Calculated properties

We ran the tool for HSE06 with many-body dispersion on AlPS₄ in P-42c, No. 112 (scheme: MBD-FI, parts: chains) and found that its binding energy of chains in HSE06 without a dispersion term is -11 meV/Å.